Simulation summary

Compound  Symmetry  Case  Theory  Remark  Result
clean Si(001)-(2×1) with rebonded SB steps  -  reaction SiH3CH3(g) → SiH2CH3* + H* (dissociative adsorption) at two neighbouring rebonded atoms at a step's foot (bare Si and bare Si), 4.73 nm² cell  RPBE//r²SCAN+rVV10  not checked against measurements; a structure isn't fully relaxed; its electronic state is in doubt; the steps were kept buckled, though a level form with spins is lower in some methods  product energy referenced to the separated reactants -1.74 eV
gas-phase dissociation Mo(MeCp)(CO)(NO)⁻ → Mo(MeCp)(CO) + NO⁻  -  -  ωB97M-V//ωB97X-D3(BJ)  not checked against measurements; a ground state's spin is unsure  0 K dissociation energy 4.37 eV
surface reaction MoF6(ads) + B(ads) → MoF5(ads) + BF(ads) on Mo(110)  -  -  harmonic transition-state theory on RPBE//rev-vdW-DF2  an adsorbed state has a lower form, perhaps behind a barrier; further bonds break past the saddle  common logarithm of the rate constant of the forward reaction in s⁻¹ per site, at 200 °C and unit coverages 6.9; common logarithm of the rate constant of the forward reaction in s⁻¹ per site, at 300 °C and unit coverages 8.1; common logarithm of the rate constant of the forward reaction in s⁻¹ per site, at 400 °C and unit coverages 8.9
amorphous In-Ga-Zn oxide (In:Ga:Zn = 3:1:2)  -  In atom (neighbours O at 2.07, 2.11, 2.11 and 2.16 Å; nearest metal Zn at 3.16 Å; 2.31 Å from the defect) at an O vacancy (charge +2; the missing O was bonded to 3 In and 1 Ga; nearest metals Ga at 2.2 Å, In at 2.3 Å, In at 2.4 Å, In at 2.5 Å and Zn at 3.2 Å)  HSE06 ΔSCF on r²SCAN geometries  not checked against measurements; a learned potential made the glass; without the cell's charged background, about 0.2 eV higher per unit of positive charge  In 3d core-level binding energy shift relative to the In average in the defect-free film 0.75 eV
amorphous SiO2 surface bearing 4.1 OH groups per nm²  -  MoCl5 adsorbed on a full inhibitor layer of bis(dimethylamino)dimethylsilane (bound by SiMe2(NMe2)2 + H* → SiC4H12N* + C2H7N; 2.1 per nm²), less one molecule per cell,, 1.45 nm² cell, gas at 10 Pa  transition-state theory on r²SCAN+rVV10  not checked against measurements; a better pose may have been missed; one patch of a glass that a learned potential made; the reference layer relaxed to a lower form; the slab has a lower form; with estimated vibrations  log10 of the equilibrium fractional coverage by the intact molecule at 400 °C, ignoring reactions -7.7
gas-phase reaction Al(CH3CH(CH2)CH3)2F → Al(CH3CH(CH2)CH3)(CH3CHCH2)F + CH3  -  -  r²SCAN-D4//PBE0-D3(BJ)  not checked against measurements  ΔH_298K of reaction 286.8 kJ/mol
amorphous oxide of In and Zn in the atomic ratio 1:2  -  Zn atom (bonded to 4 O; 2.86 Å from the defect) at interstitial H (charge -1; as a hydroxyl; nearest metals In at 2.6 Å, Zn at 2.7 Å, In at 2.8 Å, Zn at 2.8 Å and Zn at 2.9 Å)  DFT-r2SCAN  not checked against measurements; a learned potential made the glass; metals trap two of the electrons, and in HSE06 such forms are almost never as stable as charge +1; includes a lasting rearrangement of the glass; without the cell's charged background, about 0.2 eV higher per unit of positive charge; with the core hole its sign may differ  initial-state zinc 1s core-electron binding energy minus its mean value in the film without defects 0.10 eV; initial-state chemical shift of the Zn 1s XPS binding energy from the same atom's defect-free value 0.05 eV
gaseous Nb(OH)  -  name: hydroxoniobium  ωB97X-D3(BJ)  -  ZPVE 0.316 eV
clean Rh(111) surface  -  O atom (bonded to H and O) of intact adsorbed H2O2, coverage 1.01 per nm²  RPBE ΔSCF on r²SCAN+rVV10 geometries  at best metastable, as a reacted form is lower  O 1s core-level binding energy relative to EF (calibrated against one experimental peak) 531.63 eV
amorphous Al2O3 surface bearing 7.2 OH groups per nm²  -  reaction OH* + ethanedithiol → C2H5S2* + H2O (ethanedithiol = 1,2-ethanedithiol), 1.11 nm² cell  r²SCAN+rVV10  one patch of a glass that a learned potential made; the slab has a lower form  dTS(H–O) of the bond formed in the reaction 1.05 Å; dTS(Al–S) of the bond formed in the reaction 2.90 Å; dTS(S–H) of the bond cleaved in the reaction 1.90 Å; dTS(Al–O) of the bond cleaved in the reaction 1.88 Å; lower bound on the magnitude of the imaginary vibrational frequency at the transition state 150 cm-1; zero-point energy correction to the transition-state energy relative to the separated reactants 0.10 eV
Al(N(CH3)2)(EtCp) adsorbed on Al/Ni-terminated NiAl(110)  -  -  RPBE//rev-vdW-DF2  the same calculation in rev-vdW-DF2 missed its lab check  energy of formation from Al(s), CH4(g), NH3(g) and H2(g) 9.47 eV
gas-phase dissociative electron attachment e⁻ + VCl3(OEt) → VCl3 + OEt⁻  -  -  PBE0-D3(BJ)//ωB97X-D3(BJ)  not checked against measurements  thermochemical reaction threshold ΔE(0 K) 1.67 eV
a free-standing (011) film of 8 cation layers cut from polar orthorhombic (Pca21) ZrO2  -  polar axis c, at +1.5% biaxial strain, bare, faces named by its polarization as cut  PBEsol on r²SCAN+rVV10 geometries  not checked against measurements; the film left that phase as it relaxed, and what it became depends on the search  surface excess energy per unit area, averaged over both sides and referenced to the equally strained crystal 1.199 J/m^2; E_rel (ref. bulk m-phase, P21/c, at zero strain) 438.1 meV per cation; E_vac(P+ face) − E_vac(P− face) 0.01 eV
zinc-blende boron arsenide  -  Co on the B site (CoB), charge -1, 3 unpaired electrons  PBEsol (partly with r²SCAN force constants) + T-matrix  not checked against measurements; leaves out scattering by the defect's spin or reorientation; from a small supercell, whose images affect the defect strongly  resonant frequency of phonon–defect scattering 3.4 THz
gas-phase dipolar dissociation e⁻ + TaF5(AsH3) → TaF5⁻ + AsH3⁺ + e⁻  -  -  B2GP-PLYP-D3(BJ)//ωB97X-D3(BJ)  not checked against measurements  thermochemical reaction threshold ΔE(0 K) 9.12 eV
Os3Sn7  Im-3m  r2SCAN structure  LAK  -  ρ₀ × λ, isotropic constant electron mean free path 24.2 ×10⁻¹⁶ Ω m²
Ru(0001)-(2×2) with 0.25 ML of O in hcp sites  -  surface Ru atom (bonded to 9 Ru, and to O of the adsorbate; 1.2 Å below the adsorbate-free surface's top heavy atom; one of 2 alike) beside intact adsorbed Hf(OMe)4, coverage 0.99 per nm²  RPBE ΔSCF on r²SCAN+rVV10 geometries  its lab check passed, but had no case like this  Ru 3d5/2 core-level binding energy relative to EF (calibrated against one experimental peak) 279.79 eV; ruthenium 3d5/2 core-electron binding energy shift (ΔCEBE) from the same level in the substrate -0.21 eV
vanadium-on-zirconium defect in a suspended monolayer of 1T-ZrSe2  -  -  r²SCAN+rVV10  depends on the cell's size; a lower bound, as the guest's own compounds aren't counted; not checked against measurements  formation energy of the neutral defect under Zr-rich conditions, with μ_V referenced to bcc V 2.78 eV; formation energy of the neutral defect under Se-rich conditions, with μ_V referenced to bcc V -1.71 eV
low-density a-InGaZnO4 (ρ = 5.24 g/cm³)  -  O atom (bonded to 2 In and 1 Zn; to 2 In and 2 Zn without the defect; 1.92 Å from the defect) at interstitial H (charge +1; as a hydroxyl; nearest metals Zn at 2.6 Å, Zn at 2.6 Å, In at 2.8 Å, In at 2.9 Å and Ga at 3.2 Å)  DFT-r2SCAN  not checked against measurements; a learned potential made the glass; without the cell's charged background, about 0.2 eV higher per unit of positive charge; with the core hole its sign may differ  initial-state oxygen 1s core-electron binding energy minus its mean value in the film without defects -0.76 eV; initial-state chemical shift of the O 1s XPS binding energy from the same atom's defect-free value -0.31 eV
amorphous In-Zn oxide (In:Zn = 1:5)  -  O atom (bonded to 1 In and 3 Zn; 3.46 Å from the defect) at interstitial H (charge +1; as a hydroxyl; nearest metals Zn at 2.5 Å, Zn at 2.5 Å, Zn at 2.6 Å, Zn at 2.7 Å and Zn at 2.8 Å)  HSE06 on r²SCAN geometries  such values missed their lab check; a learned potential made the glass; includes a lasting rearrangement of the glass  C_Q(¹⁷O) 4.34 MHz
CH2NC adsorbed on the Al/Ir termination of IrAl(110)  -  -  rev-vdW-DF2  this method missed its lab check  E_f [CH4(g)/NH3(g)/H2(g) reference] 3.05 eV
sixfold-coordinated site on GaF3(01-12)  -  top Ga atom (originally bonded to 6 F) carrying 2 CH3 (the surface has 2 F fewer), 2.01 nm² cell  r²SCAN+rVV10  a state may be metastable  Bader charge of the Ga atom 1.74 e; net Bader charge of all ligands -0.54 e; outward movement of the Ga atom 1.12 Å; shortest surface bond of the Ga atom 1.88 Å; number of remaining Ga–surface bonds 3
wurtzite GaN  P63mc  Bi on Ga's site, neutral, averaged over directions  HSE06 (partly with r²SCAN force constants) + T-matrix and Boltzmann transport  the same calculation in r2SCAN missed its lab check  concentration of defects at which the phonon thermal conductivity at 300 K falls by 10% 1.3e+18 per cm³; concentration of defects at which the phonon thermal conductivity at 300 K falls by 50% 3.6e+19 per cm³
N adatom on the clean buckled-dimer Ge(100)-p(2×2) surface  -  coverage 0.78 per nm²  RPBE-D3//r²SCAN+rVV10  the same calculation in r2SCAN+rVV10 missed its lab check; the gap nearly closes, so it's sensitive to the cell and method; a bond of the surface opens  adsorption energy (negative if bound) -3.78 eV; energy of adsorption from half an isolated N2 molecule 1.27 eV